When LiPaBr6 (space group C2/m) is calculated with r2SCAN+rVV10 shifted to the HSE06 gap, the lowest photon energy with direct absorption coefficient α_dir ≥ 1 μm⁻¹ is 3.49 eV, the theoretical absorption onset energy minus bandgap is 0.18 eV, the lowest photon energy with direct absorption coefficient α_dir ≥ 10 μm⁻¹ is 3.68 eV, the α_direct at λ = 589 nm is 0.00 per μm and the limiting efficiency of a 0.5-micrometre-thick solar cell based on the direct absorption spectrum is 1.2 %. When Pa2S6Sn (space group C2/c, monoclinic) is calculated with r2SCAN+rVV10 shifted to the HSE06 gap, the 589 nm index of refraction with vibration direction approximately normal to (100) is 3.04, the index of refraction along b at a wavelength of 589 nm is 3.17 and the n (λ = 589 nm, E at 8° to c) is 3.30. We ran r2SCAN on Pt3Sr2Zn (space group P6_3/mmc, hexagonal) and found that its Bader volume averaged over Sr sites is 17.0 Å3, its Bader volume averaged over Pt sites is 23.8 Å3 and its Bader volume averaged over Zn sites is 14.4 Å3. When scheelite F4LiY is calculated with r2SCAN, the m_e* is 18.00 m₀. When AlCa2Zn (space group Fm-3m, cubic) is calculated with r2SCAN, the theoretical band gap E_g is 0.00 eV. We ran r2SCAN+rVV10 on Na3PoS2 (space group Ibam, orthorhombic) and found that its real permittivity ε′ at 633 nm is 5.1 and its ε″(633 nm) is 2.5. When ordered Li2Te0.5S0.5 (space group P4/mmm, tetragonal) is calculated with r2SCAN shifted to the HSE06 gap, the lowest photon energy with direct absorption coefficient α_dir ≥ 1 μm⁻¹ is 3.96 eV, the theoretical absorption onset energy minus bandgap is 0.89 eV, the lowest photon energy with direct absorption coefficient α_dir ≥ 10 μm⁻¹ is 4.92 eV, the α_direct at λ = 589 nm is 0.00 per μm and the limiting efficiency of a 0.5-micrometre-thick solar cell based on the direct absorption spectrum is 0.6 %. When Ce2KRb3Se6 (space group C2/m, monoclinic) is calculated with r2SCAN+rVV10, the E_form is -1.70 eV atom⁻¹. We ran r2SCAN on CaFeCoGe2 (space group I-4m2) and found that its mean Fe spin magnetic moment including the spin polarization it induces is 2.41 μB and its mean Co spin magnetic moment including the spin polarization it induces is 1.05 μB. We ran r2SCAN on Cd2Cs3KSn2 (space group Pm, monoclinic) and found that its hole effective mass along a direction 7° from [10−1] is 1.5 m₀, its hole effective mass along the b axis is 2.9 m₀ and its hole effective mass along a direction 11° from [101] is 3.9 m₀. We ran r2SCAN shifted to the HSE06 gap on FeKO8Pt3 (space group Cm, monoclinic) and found that its long-wavelength index of refraction is 2.47, its ε_∞ is 6.10, its refractive index n (λ = 589 nm) is 2.62, its Δn (long-wavelength limit) is 0.206, its 589 nm birefringence is 0.229 and its constringence is 11. We ran r2SCAN+rVV10 on I6InMgSc (space group P312, trigonal) and found that its d_NN(Sc–I) is 2.89 Å, its d_NN(Mg–I) is 2.91 Å and its d_NN(In–I) is 3.38 Å. Experimentally, MoO4Pb (I41/a) has a refractive index of 2.403 (wulfenite, at 589 nm, in the basal plane) and a refractive index of 2.2773 (at 587.56 nm, along c, 292.65 K). We ran r2SCAN shifted to the HSE06 gap on scheelite-type MoO4Pb and found that its n_⊥c (λ = 589 nm) is 2.39 and its n_c(589 nm) is 2.29. We ran r2SCAN+rVV10 on TlMgAsI6 (space group P312) and found that its principal component of the electric field gradient at the arsenic site is 0.00 ×10²¹ V/m², its principal component of the electric field gradient at the iodine site is 41.7 ×10²¹ V/m², its asymmetry parameter η of the I EFG tensor is 0.75, its I quadrupolar coupling constant C_Q (absolute value) is 693 MHz and its highest nuclear quadrupole resonance frequency of iodine is 191 MHz. When Li7Ba2CuN4 (space group Imm2) is calculated with r2SCAN, the E_form is -0.47 eV atom⁻¹. We ran r2SCAN+rVV10 on C5H6AgClN2O4 (space group P-1, triclinic) and found that its 4d-projected electron count per Ag site in the occupied bands is 9.8, its mean energy of the filled silver 4d states measured from the valence band edge is -2.06 eV, its 2p-projected electron count per C site in the occupied bands is 2.8, its mean energy of the filled carbon 2p states measured from the valence band edge is -5.68 eV, its 2p-projected electron count per O site in the occupied bands is 4.7 and its mean energy of the filled oxygen 2p states measured from the valence band edge is -4.31 eV. We ran r2SCAN on VPtSi (space group P63/mmc) and found that its atomic volume is 14.1 Å³ per atom. When AgC2K (space group P4/mmm, tetragonal) is calculated with r2SCAN, the principal component of the electric field gradient at the potassium site is 4.28 ×10²¹ V/m², the asymmetry parameter η of the K EFG tensor is 0.00, the K quadrupolar coupling constant C_Q (absolute value) is 6.24 MHz, the highest nuclear quadrupole resonance frequency of potassium is 3.12 MHz, the principal component of the electric field gradient at the silver site is -38.6 ×10²¹ V/m² and the asymmetry parameter η of the Ag EFG tensor is 0.00. When Fe8Hf3Nb (space group R3m, rhombohedral) is calculated with r2SCAN, the bare plasma frequency ω_pl is 3.36 eV, the Fermi velocity v_F (rms) is 3.34 ×10⁵ m/s, the resistivity–mean free path product (ρλ) is 15.3 ×10⁻¹⁶ Ω m², the lowest Drude plasma frequency is 3.23 eV, the largest intraband plasma frequency is 3.43 eV and the product of resistivity and electron mean free path along the most favourable axis is 14.8 ×10⁻¹⁶ Ω m². When AtBr2Y2 (space group C2/m, monoclinic) is calculated with r2SCAN+rVV10, the d_NN(Y–Br) is 2.87 Å and the d_NN(Y–At) is 3.18 Å. When MgSb2O4 (space group P42/mbc) is calculated with r2SCAN with spin–orbit coupling, the bandgap (r2SCAN, SOC included) is 2.80 eV. When RaS4Sn3 (space group Pm, monoclinic) is calculated with r2SCAN+rVV10, the atomic volume is 27.3 Å³ per atom. When C5H6S4 (space group C2/c) is calculated with r2SCAN+rVV10, the m_e* (⊥ bc) is 5.2 m₀, the c-axis electron effective mass is 8.5 m₀ and the effective electron mass in the b direction is 21 m₀. We ran HSE06 on C15H19NO3 (space group P2_1, monoclinic) and found that its theoretical band gap E_g is 5.36 eV. We ran r2SCAN on AlPdTiZn (space group F-43m, cubic) and found that its reflectance at 450 nm is 39 %, its reflectance at 550 nm is 40 %, its reflectance at 633 nm is 48 % and its reflectance at 650 nm is 50 %. When KGe2Cl6 (space group C2/m) is calculated with r2SCAN+rVV10, the imaginary part of the dielectric constant due to interband transitions at 3 eV is 0.33 and the imaginary part of the dielectric constant due to interband transitions at 5 eV is 1.3. We ran r2SCAN on Ni3Cu (space group Cmmm) and found that its real permittivity ε′ at 633 nm is -13 and its ε″(633 nm) is 19. We ran r2SCAN on CaMg5Sn6 (space group Immm, orthorhombic) and found that its shear modulus is 13.9 GPa, its modulus of elasticity in tension is 38.2 GPa, its Poisson's ratio is 0.37, its density is 5.00 g/cm^3, its bulk modulus of elasticity is 48.6 GPa and its A_U is 0.68. We ran HSE06 on LiO12P4Tb (space group C2/c, monoclinic) (remark: 4f levels left out) and found that its theoretical band gap E_g is 8.11 eV. We ran r2SCAN+rVV10 shifted to the HSE06 gap on RbLiPr2S4 (space group Cmcm) (remark: 4f levels left out) and found that its theoretical absorption onset energy minus bandgap is 0.43 eV, its lowest photon energy with direct absorption coefficient α_dir ≥ 10 μm⁻¹ is 3.39 eV, its α_direct at λ = 589 nm is 0.00 per μm and its limiting efficiency of a 0.5-micrometre-thick solar cell based on the direct absorption spectrum is 4.0 %. When C4H20Cl4CoN2O4 (space group P-1, triclinic) is calculated with r2SCAN+U+rVV10, the bulk-to-shear modulus ratio is 2.07, the longitudinal elastic wave velocity (v_l) is 4.21 km s⁻¹, the v_t is 2.28 km s⁻¹, the average elastic wave velocity v_m is 2.54 km s⁻¹, the Debye characteristic temperature is 356 K and the κ_min is 1.1 W m⁻¹ K⁻¹. When Au6Cu2Sn (space group C2/m, monoclinic) is calculated with r2SCAN, the elastic constant C46 is 3.0 GPa.